Computed values

compound, symmetry, functional, result
TaNb5S8, Pm, r²SCAN, mean separation ⟨d⟩ between niobium and its 8 closest neighbors 2.620 Å; mean separation ⟨d⟩ between tantalum and its 8 closest neighbors 2.612 Å
TaNb3Ru6, Amm2, r²SCAN, mean separation ⟨d⟩ between niobium and its 8 closest neighbors 2.687 Å
Nb₂V₃W₃, Cmmm, r²SCAN, mean separation ⟨d⟩ between niobium and its 8 closest neighbors 2.717 Å
Zr₄Ta₂NbVGe₄, C2/m, r²SCAN, mean separation ⟨d⟩ between niobium and its 8 closest neighbors 2.737 Å; mean separation ⟨d⟩ between vanadium and its 8 closest neighbors 2.708 Å
Ti₂TaNb₃Mo₁₀, Pmmm, r²SCAN, mean separation ⟨d⟩ between niobium and its 8 closest neighbors 2.758 Å
TaNbRu₃, Cmcm, r²SCAN, mean separation ⟨d⟩ between niobium and its 8 closest neighbors 2.688 Å
TiNb₂Co₄Ag, C2/m, PBEsol, mean separation ⟨d⟩ between niobium and its 8 closest neighbors 2.599 Å